First-principles data

Task: estimate the HSE06 on r2SCAN geometries result for Au_Al at the Sb core of the 90° Shockley partial dislocation in AlSb in F-43m (Burgers vector 1/6⟨112⟩, line along ⟨110⟩, glide plane (111), core structure: glide set, with the double-period reconstruction, one defect per 17.5 Å of line) (remark: not checked against measurements).
Answer: most stable charge state at the dislocation core with the Fermi level at mid-gap -2 e, equilibrium charge state q in the bulk for E_F = E_VBM + E_g/2 -2 e, bulk defect level (+1/0) above E_v 0.07 eV, bulk defect level (0/-1) above E_v 0.40 eV and bulk defect level (-1/-2) above E_v 0.74 eV

Q: What does r2SCAN+rVV10 on r2SCAN geometries give for an extra indium atom in amorphous SiOₓ where x = 1.75 (q = +3, E_F = E_g/2 above the VBM, average of the lowest-energy sites of all cells) (remark: not checked against measurements; the glass is a bond-switching model)?
A: The incorporation energy with respect to bulk In is 5.75 eV and the solution energy with a gas-phase In atom as reference is 3.10 eV.

Task: estimate the rev-vdW-DF2 result for the reaction Ir(MeCp)(chd)* → Ir(chd)* + (MeCp)* on Ir(111) precovered with 7.4 O per nm² (1.61 nm² cell, chd: 1,3-cyclohexadiene) (remark: this method missed its lab check on clean surfaces' barriers; an adsorbed state may be short-lived; the path may rise further; only an estimate, as no saddle converged).
Answer: forward activation barrier from the adsorbed reactant 0.96 eV

Task: estimate the r2SCAN+rVV10 result for a 2-atom Pd cluster on TiN(111) capped by 1 ML O occupying the N sites of the following layer (most stable of the structures adsorbed flat) (remark: an idealized termination).
Answer: r_min(Pd-Pd) within the cluster 2.70 Å, d_min to surface O 2.14 Å, Q_Bader of the cluster 0.58 e, m_s of the cluster (Hirshfeld, net) 0.0 Bohr magnetons and adhesion energy of the cluster to the support, without cluster relaxation energy (positive = attractive) 2.57 eV

Q: What does HSE06 ΔSCF on r2SCAN+rVV10 geometries give for a surface Zn atom (bonded to 3 O, and to F of the adsorbate; 0.1 Å above the adsorbate-free surface's top heavy atom; Zn-O 1.93 to 2.06 Å, Zn-adsorbate F 1.86 Å; one of 2 alike) beside reacted NF3 (split into FN (on O) and 2 × F (on Zn)) on pristine (10-10)-oriented slab of wurtzite-phase ZnO (coverage = 0.75/nm2) (remark: its lab check passed, but had no case like this; other products may be lower)?
A: The XPS chemical shift of Zn 2p3/2 from the substrate component is 0.22 eV.

Task: estimate the HSE06 hybrid DFT result for the C_Si-Ge_Si complex in beta-Si3N4 in P6_3/m (charge +1, spin 1/2, about C1 symmetry, nucleus: N with 3 Si at 1.74 to 1.75 Å, 2.79 Å from the atom with the most spin).
Answer: smallest-magnitude principal value of the ¹⁴N hyperfine tensor 2.35 MHz, intermediate-magnitude principal value of the ¹⁴N hyperfine tensor 2.36 MHz, principal ¹⁴N hyperfine coupling constant of largest magnitude 13.3 MHz and core-polarization contribution to the ¹⁴N isotropic hyperfine coupling constant -3.44 MHz

Task: estimate the rev-vdW-DF2 result for Mo(CO)6 on the (321) surface of molybdenum precovered with 10.8 oxygen atoms per nm² (in-plane cell area 1.67 nm²) (remark: an adsorbed state may be short-lived).
Answer: max. Mo-C bond length (adsorbate) 2.07 Å and max. C-O bond length (adsorbate) 1.16 Å

Q: What does r2SCAN + one-dimensional multiphonon theory with HSE06 coupling give for the Si_C-F_i complex in 4H-SiC in P6_3mc (at the k site of the C sublattice, magnetization 1 μB (charge state +2) and 0 μB (charge state +1), metastable geometry in charge state +2) (remark: one charge is never the lowest (negative U); one charge would lose its carrier to a band; such values missed their lab check badly, and real capture can be far faster)?
A: The hole capture cross section by direct multiphonon emission at 300 K for the defect in charge state +1 is 2e-20 cm².

Q: What does r2SCAN meta-GGA give for the O_N defect in AlN (overall spin moment 1 μB when the defect charge is 0, 0 μB when it is -1) (remark: one charge is never the lowest (negative U); from an extrapolated curve; such values missed their lab check)?
A: The Franck–Condon energy E_FC in final charge state -1, from the ground-state geometry of initial charge state 0 is 1.25 eV.

Q: What does HSE06 on r2SCAN geometries give for an O atom (bonded to 2 In and 1 Zn; to 2 In and 2 Zn without the defect; 2.91 Å from the defect) at an O vacancy holding one H (charge -1; as H on metal; the missing O was bonded to 1 In, 1 Ga and 2 Zn; nearest metals In at 1.6 Å, Ga at 1.6 Å, Zn at 2.5 Å, Ga at 2.9 Å and Zn at 2.9 Å) in amorphous indium gallium zinc oxide with an atomic ratio of In:Ga:Zn = 1:1:2 (remark: such values missed their lab check; a learned potential made the glass; metals trap two of the electrons, and in HSE06 such forms are almost never as stable as charge +1)?
A: The oxygen-17 quadrupolar coupling C_Q is -5.05 MHz.

Q: What does r2SCAN meta-GGA give for a pair of nitrogen interstitials in Co in Fm-3m (108-atom host supercell)?
A: The distance between the two nitrogen atoms in the most energetically favorable arrangement found is 3.66 Å.

Q: What does DD-RSH-CAM give for the Na_Al defect in ordered AlSb0.5As0.5 in P-4m2 (alloy with ordered site occupancies) (remark: may be too deep)?
A: The photoluminescence linewidth at 300 K for recombination of a conduction-band electron with the defect in charge state -1 is 0.26 eV.

Q: What does RPBE on r2SCAN geometries give for interstitial Ga in Mo3Si in Pm-3n (remark: not checked against measurements)?
A: The heat of solution of Ga from bulk gallium is 5.89 eV.

Task: estimate the DFT-LDA result for a perovskite cell of 8 SrTiO3 units with 4 of its strontium atoms replaced by barium (one quasi-random cell, (111) film at 0% biaxial strain, space group Cc, pseudocubic axes a ≤ b ≤ c) (remark: not checked against measurements; for one orientation of the dopants; the cell is polar, so this may be a frozen ferroelectric's response; omits the quantum motion that keeps real SrTiO3 non-polar; includes local shifts around the defects).
Answer: ionic polarisation using formal charges 12.5 μC/cm²

Task: estimate the HSE06 hybrid DFT result for the Mg_Ti defect in anatase TiO2 (overall spin moment 1 μB when the defect charge is -1, 0 μB when it is -2) (remark: one charge is never the lowest (negative U); such energies were too low in their lab check).
Answer: vertical emission energy for radiative electron capture at charge state -1 1.13 eV

Task: estimate the r2SCAN+rVV10 result for the Pt(111)/w-AlN(0001)/Pt(111) capacitor in short circuit (8 cation planes thick, fcc Pt strained to fit the film, abrupt single-domain model, with 1 N added for each outermost cation at its top interface, polarized toward the top interface) (remark: not checked against measurements; an electrode reconstructed; an electrode reconstructed in the reference capacitor).
Answer: top-interface CBO shift from the stoichiometric-interface value -1.17 eV

Q: What does HSE06+D3(BJ)//r2SCAN+rVV10 give for single-atom Cr on monolayer h-BN (remark: the same calculation in r2SCAN+rVV10 missed its lab check on metal adatoms)?
A: The ΔE_ads from the free atom (negative = exothermic) is -0.337 eV.

Q: What does BEEF-vdW on rev-vdW-DF2 geometries give for an ordered monolayer of the silanetriol C18H40O3Si (O-H* + R-Si(OH)3 → O-Si(OH)2R* + H2O, R = octadecyl) on hydroxylated rutile SnO2(110), with 4.7 terminal OH and 4.7 bridging OH per nm² (remark: this kind of calculation missed its lab check; sensitive to the slab's thickness; the silanes aren't cross-linked)?
A: The packing density with the lower energy per molecule (3.11 vs. 4.66) is 3.11 molecules/nm².

Q: What does ωB97M-V with measured sublimation enthalpies give for the reaction NiCp2(g) + 5 N2H4(g) → Ni(s) + 10 HCN(g) + 10 H2(g) (remark: this method missed its lab check)?
A: The enthalpy change of the reaction at 298 K is 6.58 eV.

Task: estimate the HSE06 band edges on the r2SCAN+rVV10 line-up result for a hexagonal wurtzite Zn0.67Mg0.33O(0001) slab between the Si-terminated (111) surfaces of two CoSi2 electrodes shorted together (8 cation planes thick, ordered alloy with zigzag chains of the rarer cation, fluorite-type CoSi2 strained to fit the film, single domain) (remark: this method missed its lab check; an electrode reconstructed; an interface reacted; a band edge is near the Fermi level in r2SCAN+rVV10, so carriers may spill into the film).
Answer: electron barrier height for polarization directed away from the interface 0.12 eV, electron injection barrier at the electrode to which the polarization points 0.55 eV, hole Schottky barrier height with polarization pointing away from the interface 3.32 eV and hole barrier Φ_h at the interface with positive bound polarization charge 2.89 eV

Q: What does r2SCAN on r2SCAN+rVV10 geometries give for a surface Si atom (bonded to O and 2 C, and to O of the adsorbate; 1.4 Å below the adsorbate-free surface's top heavy atom) beside reacted HCHO (turned into C2H5O (with CH3 from the slab, on Si)) on (101) surface of α-cristobalite SiO2 bearing 2.4 trimethylsiloxy and 2.4 OH groups per square nanometer (coverage = 0.61/nm2) (remark: one of several forms of this termination; other products may be lower)?
A: The Bader effective charge of silicon in the ground state is 3.00 e and the final-state Bader charge of Si, including the core-hole charge is 2.59 e.

Q: What does r2SCAN meta-GGA give for an O atom (bonded to 4 In; 3.63 Å from the defect) at an O vacancy holding one H (charge +1; as H on metal; the missing O was bonded to 3 In and 1 Ga; nearest metals Ga at 2.0 Å, In at 2.1 Å, In at 2.2 Å, In at 2.4 Å and In at 3.6 Å) in a-In-Ga-O (cation ratio In:Ga = 3:1) (remark: not checked against measurements; a learned potential made the glass; without the cell's charged background, about 0.2 eV higher per unit of positive charge; with the core hole its sign may differ)?
A: The initial-state O 1s core-level shift (CLS) from the mean O binding energy in the defect-free film is -0.14 eV and the initial-state ΔBE(O 1s) vs. the same atom without the defect is 0.05 eV.

Q: What does r2SCAN+rVV10 with HSE06 band edges give for interstitial Ti in rhombohedral Bi2Te3 in R-3m (remark: a lower state may be missing; a further charge may be stable; this method missed its lab check)?
A: The lowest stable charge state is 1 e.

Task: estimate the HSE06 on r2SCAN geometries result for an O atom (bonded to 3 In and 1 Ga; to 3 In without the defect; 3.36 Å from the defect) at interstitial H (charge -1; as a hydroxyl; nearest metals Zn at 2.6 Å, Zn at 2.7 Å, In at 3.0 Å, Ga at 3.5 Å and In at 3.8 Å) in low-density a-InGaZnO4 (ρ = 4.75 g/cm³) (remark: such values missed their lab check; a learned potential made the glass; the structure isn't a minimum in HSE06; metals trap two of the electrons, and in HSE06 such forms are almost never as stable as charge +1; includes a lasting rearrangement of the glass).
Answer: oxygen-17 quadrupolar coupling C_Q 5.08 MHz

Task: estimate the r2SCAN+rVV10//rev-vdW-DF2 result for the reaction SiCH3* → CH3* + Si* on Ni/Si-terminated NiSi(010) (axes b < a < c) (remark: the same calculation in rev-vdW-DF2 missed its lab check).
Answer: forward activation barrier from the adsorbed reactant 0.82 eV

Q: What does r2SCAN meta-GGA give for an O atom (bonded to 1 Ga and 3 Zn; to 1 Ga and 2 Zn without the defect; 2.77 Å from the defect) at an O vacancy with one H 4.1 Å away (charge -1; as H on metal; the missing O was bonded to 2 Ga and 1 Zn; the metals nearest to the vacant site are Zn at 1.3 Å, Ga at 1.4 Å, Ga at 2.5 Å, Ga at 3.3 Å and Ga at 3.7 Å) in a-Ga-Zn-O (cation ratio Ga:Zn = 2:1) (remark: not checked against measurements; a learned potential made the glass; metals trap two of the electrons; includes a lasting rearrangement of the glass; without the cell's charged background, about 0.2 eV higher per unit of positive charge; with the core hole its sign may differ)?
A: The initial-state O 1s core-level shift (CLS) from the mean O binding energy in the defect-free film is -0.02 eV and the initial-state ΔBE(O 1s) vs. the same atom without the defect is 0.05 eV.

Task: estimate the r2SCAN meta-GGA result for C on Ge's site next to N on Ge's site in diamond-cubic Ge in Fd-3m (at the measured lattice, charge -1, C3v symmetry, local vibrational mode: the highest of 3, 2-fold degenerate) (remark: the cell may be too small).
Answer: fraction of the mode's kinetic energy localized on the defect's C atom 0.93, maximum kinetic energy distribution (KED) fraction among the 3 germanium atoms 1.95 Å from the defect's carbon 0.02, kinetic energy fraction of the mode localized on the 2nd largest contributor of the 3 Ge neighbors at 1.95 Å from the defect C 0.02 and mode KE fraction on one Ge at 1.95 Å from defect C (3rd highest of 3 values) 0.02

Q: What does r2SCAN on HSE06 geometries give for Y on Hf's site next to interstitial H in HfZrO4 in Pc (polar orthorhombic phase, Hf and Zr in alternate (001) planes, charge +1, spin 1/2, about C1 symmetry, nucleus: Zr with 7 O at 2.09 to 2.27 Å, 2.11 Å from the atom with the most spin) (remark: the isotropic part is numerically unsure by about 3 MHz; the isotropic part lacks core polarization; in a test radical the isotropic part was over 25% off the all-electron value)?
A: The a_iso(⁹¹Zr) is 9.76 MHz.

Q: What does DD-PBE0 give for Si self-diffusion along the Σ5 (001) twist grain boundary in diamond-cubic Si (defect charge 0) (remark: not checked against measurements)?
A: The E_a along [310], with any defect formation energy included is 3.24 eV and the E_a along [-130], with any defect formation energy included is 3.37 eV.

Task: estimate the DD-PBE0 on HSE06 geometries result for Al on Hf's site next to Zr on Hf's site in monoclinic HfO2 in P21/c (charge 0, spin 1/2, about C1 symmetry, nucleus: Hf with 7 O at 2.04 to 2.29 Å, 2.29 Å from the atom with the most spin) (remark: a lower, rearranged state exists).
Answer: N↑ − N↓ in the atom's Voronoi cell -0.011 electrons

Task: estimate the PBE0-D3(BJ)//ωB97X-D3(BJ) result for the pre-reaction complex of the gas-phase protolysis Zn(C2H5)2 + (CH3)3CNH2 → Zn((CH3)3CNH)(C2H5) + C2H6 (2S+1 = 1) (remark: not checked against measurements).
Answer: 298 K enthalpy referenced to the isolated reactants -45.9 kJ/mol

Q: What does r2SCAN+rVV10//rev-vdW-DF2 give for the reaction 2 WOCl4(g) + 6 HI(g) → W(s) + WO2Cl2(g) + 3 I2(g) + 6 HCl(g) (remark: this method missed its lab check, putting depositions too far uphill)?
A: The E_elec(products) − E_elec(reactants) is 2.15 eV, the reaction free energy at 200 °C with each gas at 1 bar is 1.00 eV, the reaction free energy at 300 °C with each gas at 1 bar is 0.74 eV and the reaction free energy at 400 °C with each gas at 1 bar is 0.49 eV.